Simulation summary

compound  symmetry  method  calculated absorption edge offset above Eg [eV]  direct absorption edge (α = 10 μm⁻¹) [eV]  direct-transition absorption coefficient α(589 nm) [per μm]  ideal solar conversion efficiency of a 0.5 micron thick PV cell without phonon-assisted absorption [%]
LiBiSnTe3  P3m1  r2SCAN shifted to the HSE06 gap + spin-orbit coupling  0.14  0.98  64  1.0